DFT results

Task: estimate the r2SCAN result for ordered CuS0.5Te0.5 [I-42d].
Answer: C33 86.78 GPa, C44 18.17 GPa, Voigt-Reuss-Hill Poisson ratio ν_VRH 0.429, polycrystalline P-wave velocity 3.983 km s⁻¹, transverse sound velocity v_t of the polycrystalline aggregate 1.405 km s⁻¹ and elastic Debye temperature θ_D 173.1 K

Q: What does HSE06 give for Ba3RuO6 [C2/m]?
A: The highest spin moment of any atom is 1.435 μ_B.

Task: estimate the PBEsol result for Sr2MgSO6 [Fm-3m] (remark: without LO-TO splitting).
Answer: highest phonon wavenumber at q = 0 (without LO–TO splitting) 770 1/cm

Q: What does evGW@r2SCAN give for LiZn2ScO4 [Aem2]?
A: The calculated energy gap is 5.49 eV.

Task: estimate the PBEsol result for Ga4Sb3PS4 [Cm].
Answer: mass per unit volume 4.735 g cm⁻³, average nearest-neighbor distance 2.378 Å, unit-cell parameter a 9.602 Å, unit-cell edge length b 7.591 Å, cell length c 8.324 Å and β angle of the conventional unit cell 111.8 deg

Task: estimate the PBEsol+SOC result for C4H12Br4FeAs [F-43m] (at p = 3 GPa).
Answer: magnetic moment per atom 0.23 μB per atom

Task: estimate the r2SCAN result for LaIn2BiSe4 [P2/m].
Answer: calculated minimum vertical band gap 0.716 eV

Q: What does rev-vdW-DF2 give for Hf3SeTe5 [P3m1]?
A: The density of states N(E) averaged over approximately E_F ± 0.2 eV is 0.270 states/eV per atom.

Q: What does AK13 give for tetragonal barium titanate (+5.4% [100]/[001] shear strain)?
A: The calculated minimum vertical band gap is 2.804 eV.
Measurements on unstrained BaTiO3 (tetragonal, P4mm) find a smallest direct gap of 3.05 eV (single crystal, 298 K, from k^2 extrapolation, optical absorption edge).

Q: What does SevenNet-l3i5 (machine-learned potential) give for U2NiZnSn2 [P-6m2] (+3% (0001) biaxial strain, out-of-plane dimension fixed)?
A: The E_strained − E_unstrained is 25.70 meV per atom and the mean biaxial stress (tension positive) is 6.422 GPa.

Q: What does r2SCAN give for Cd3ZnHg2O6 [C2/m] (C2/m order with 33% unlike pairs)?
A: The mass per unit volume is 8.769 g cm⁻³, the average nearest-neighbor distance is 2.072 Å, the unit-cell parameter a is 5.727 Å, the unit-cell edge length b is 10.46 Å, the cell length c is 11.44 Å and the β angle of the conventional unit cell is 96.15 deg.

Q: What does PBEsol give for ε1-Cu3Ge [Pmmn] (+2% biaxial strain in the (001) plane)?
A: The mean atomic volume is 12.5 Å³/atom.

Q: What does r2SCAN give for η-AuSn4 [Ccce] (remark: doubtful: the k-mesh, or the interpolation on it, may be too coarse)?
A: The density of states N(E) averaged over approximately E_F ± 0.2 eV is 0.400 states/eV per atom.

Q: What does r2SCAN give for Fe14CoNi [I4/mmm] (+2% (001) biaxial strain)?
A: The magnetic moment per atom is 2.46 μB per atom.

Task: estimate the LDA result for Ba2Zr2S5 [P4/mmm].
Answer: C33 75.36 GPa, C44 23.35 GPa, Voigt-Reuss-Hill Poisson ratio ν_VRH 0.285, polycrystalline P-wave velocity 4.985 km s⁻¹, transverse sound velocity v_t of the polycrystalline aggregate 2.732 km s⁻¹ and elastic Debye temperature θ_D 312.9 K

Q: What does PBEsol give for CuAl2PSe2 [I-4m2]?
A: The E_f is -0.59 eV per atom.

Task: estimate the N12 result for VCr2InB4 [Pmmm].
Answer: E_f -0.57 eV per atom

Task: estimate the HSEsol result for Y2AuCu [Pmc21] (same cell size and shape as La2AuCu).
Answer: density of states N(E) averaged over approximately E_F ± 0.2 eV 0.645 states/eV per atom

Task: estimate the PBEsol result for a nanosheet of MoReSe4 (+1% uniaxial strain along the shortest lattice vector).
Answer: work function Φ 4.32 eV

Task: estimate the HSE06 result for In4BiS3 [I4/mmm].
Answer: calculated energy gap 0.00 eV

Task: estimate the r2SCAN result for CoZrF6 [I4/m].
Answer: highest spin moment of any atom 2.773 μ_B

Task: estimate the r2SCAN result for Sr4Cr3O10 [I4/mmm] (+0.8% biaxial strain in the (001) plane) (remark: not the ground state).
Answer: strain component in the direction normal to (001) -1.815 %

Q: What does r2SCAN give for Y3Te2S2 [C2/m]?
A: The E_f is -2.01 eV per atom.

Q: What does HSE06 give for KMg4As3 [R-3m]?
A: The E_f is -0.76 eV per atom.